{"compound": "reaction Co(Me-amd)2* + O* → Co(CH3NC(CH3)NCH2)(Me-amd)* + OH* on Co(0001)", "system": "Me-amd: N,N'-dimethylacetamidinate", "method": "RPBE//rev-vdW-DF2", "remark": "this method puts whole depositions too far uphill", "ΔE of reaction with adsorbates at infinite separation [eV]": 0.57}
{"compound": "C2H6* → C2H5* + H* on Ni(111)", "method": "optB88-vdW//rev-vdW-DF2", "remark": "not checked against measurements", "ΔE of reaction with adsorbates at infinite separation [eV]": 0.21}
{"compound": "splitting of Ti(NH)Cl3* into TiCl3* + NH* on the mixed nitrogen/titanium-terminated TiN(100) surface", "method": "RPBE//rev-vdW-DF2", "remark": "this method puts whole depositions too far uphill", "ΔE of reaction with adsorbates at infinite separation [eV]": 1.68}
{"compound": "Cu2O(100) model of the Cu native oxide, with 5.6 bridging OH sites per nm²", "system": "reaction Hf(NMe2)4 → Hf(NMe2)3* + NMe2* (Hf(NMe2)4 = tetrakis(dimethylamido)hafnium) at a full inhibitor layer of aniline (bound by aniline + OH* → C6H6N* + H2O; 4.2 per nm²), less one molecule per cell,, surface cell area 1.43 nm²", "method": "optB88-vdW//r2SCAN+rVV10", "remark": "not checked against measurements; a product has no bond to the surface, and might desorb; a surface atom is drawn up, over an unknown barrier", "final-state energy with products adsorbed, relative to reactants at infinite separation [eV]": -0.62}
{"compound": "a-Si3N4 surface bearing 4.3 NH2 groups and 4.3 NH groups per nm²", "system": "reaction N-H* + HfCl4 → N-HfCl3* + HCl at a full inhibitor layer of benzotriazole (bound by benzotriazole + NH2* → C6H4N3* + NH3; 3.4 per nm²), less one molecule per cell,, surface cell area 1.16 nm²", "method": "optB88-vdW//r2SCAN+rVV10", "remark": "not checked against measurements; its edge-sharing tetrahedra may be unusually reactive; one patch of a glass that a learned potential made; the slab has a lower form", "net reaction energy with reactants and products at infinite separation [eV]": 0.24}
{"compound": "decomposition of chemisorbed or physisorbed CH3CH2CH2N(CH3)CH3 to surface-bound CH3CHCH2N(CH3)CH3 and H on Ni/Si-terminated NiSi(111)", "method": "optB88-vdW//rev-vdW-DF2", "remark": "not checked against measurements", "ΔE of reaction with adsorbates at infinite separation [eV]": -0.52}
{"compound": "amorphous HfO2 surface with an OH density of 6.7 nm⁻²", "system": "reaction [C6H13S]* + HfCp(NMe2)3 → NMe2* + [C6H13S]Hf(C5H5)(NMe2)2 (HfCp(NMe2)3 = (cyclopentadienyl)tris(dimethylamido)hafnium) at a full inhibitor layer of hexanethiol (bound by HexSH + OH* → C6H13S* + H2O; 4.2 per nm²), surface cell area 1.19 nm²", "method": "HSE06-D3(BJ)//r2SCAN+rVV10", "remark": "not checked against measurements; one patch of a glass that a learned potential made; other bonds change too; the separated products may be too high", "net reaction energy with reactants and products at infinite separation [eV]": 1.08}
{"compound": "amorphous SiBCN containing 8 atomic percent hydrogen (modeled as Si28B24N54C8H10)", "system": "reaction Si-C + H2O → Si-OH + H-C of one molecule with one Si-C bond, one representative site, d(Si–C) = 1.81 Å, attacked Si bound to 2 N + 2 C, leaving C to 2 B + 2 Si, ∠Si–C–X = 81°, 104°, 132°", "method": "PBE0-D3(BJ) on r2SCAN+rVV10 geometries", "remark": "the same calculation in r2SCAN+rVV10 missed its lab check on reaction energies; the glass is a bond-switching model; other bonds change too; this glass's gap and easiest reactions may be those of defects; the attacked bond doesn't fully break", "reaction energy ΔE referenced to the isolated molecule and the bare glass, negative if favorable [eV]": 2.08}
{"compound": "H-covered Al0.25Ga0.75N(0001)", "system": "reaction H* + H* → H2(g) (recombinative desorption) at two neighbouring top atoms (Ga-H and Ga-H), H on three top atoms in four, 1.04 nm² cell", "method": "rev-vdW-DF2//r2SCAN+rVV10", "remark": "not checked against measurements; one random arrangement of the alloy", "reaction energy including product desorption [eV]": 2.23, "reaction energy with products still adsorbed [eV]": 2.05, "E_des (product) [eV]": 0.18}
{"compound": "surface reaction CCHCHCHCHC_ads → CCHCHCHCC_ads + H_ads on Ir(111) with 5.8 × 10¹⁴ cm⁻² of preadsorbed O", "system": "supercell area of 1.03 nm²", "method": "r2SCAN+rVV10//rev-vdW-DF2", "remark": "not checked against measurements", "ΔE of reaction with adsorbates at infinite separation [eV]": 0.24}
{"compound": "clean Si(001)-(2×1) apart from the reaction site", "system": "reaction SiH3* → SiH2* + H* (decomposition of an adsorbed fragment; the group's H moves to a surface Si atom that is three or more bonds from its site, and its Si atom bonds to a surface Ge atom that is bonded to its site) at the two atoms of one dimer (Si-SiH3 and Ge-H), 2.36 nm² supercell", "method": "RPBE//r2SCAN+rVV10", "remark": "not checked against measurements; a bare dimer is flat rather than buckled in some state", "net energy change on reaction, ΔE [eV]": 0.39, "energy of reaction to the product, lowest-energy site found [eV]": -0.69}
{"compound": "decomposition of chemisorbed or physisorbed PF3 to surface-bound PF2 and F on Al/Ni-terminated NiAl(110)", "method": "RPBE//rev-vdW-DF2", "remark": "not checked against measurements", "ΔE of reaction with adsorbates at infinite separation [eV]": -0.08}